DFT results

LC-ωPBE-D3(BJ)/SMD//B3LYP-D4 predicts that hydrolysis of the Si–O bond in the SiO₂ cluster model Si(OH)₂F-OSiH₃ by H2O in aqueous solution (1 further explicit water, in pure water, associative path) (remark: this method missed its lab check; a structure keeps a stray imaginary mode) has a G(INT2, adduct) − G(separated reactants) at 25 °C of 53.9 kJ/mol.

LC-ωPBE-D3(BJ)/SMD//B3LYP-D4 gives the Si(NH₂)(OH)₂-NH₂ + H₃PO₄ reaction in water (Si–N bond breaking, silicon nitride cluster model) (3 further explicit waters, etchant at 1 mol/L, associative path) (remark: this method missed its lab check) a G(INT2, adduct) − G(separated reactants) at 25 °C of -20.2 kJ/mol and a Gibbs energy of the third reaction intermediate (adduct) minus the summed Gibbs energies of the individual reactants at 25 °C of -70.7 kJ/mol.

ωB97M-V/SMD//B3LYP-D4 gives aqueous-phase Si–O bond scission in the SiO₂ cluster model Si(OH)₂F-OSi(OH)₃ by HF in the presence of H₃PO₄ (3 further explicit waters, etchant at 1 mol/L, its parts already together, associative path) (remark: this method missed its lab check) a G(INT2, adduct) − G(separated reactants) at 25 °C of 38.7 kJ/mol.

ωB97M-V/SMD//B3LYP-D4 predicts that the aqueous reaction SiH₃-OH + HF (Si-O bond cleavage) (3 further explicit waters, etchant at 1 mol/L, associative path) (remark: this method missed its lab check) has a G(INT2, adduct) − G(separated reactants) at 25 °C of 5.0 kJ/mol and a Gibbs free energy of the product complex relative to the separated reactants at 25 °C of 11.0 kJ/mol.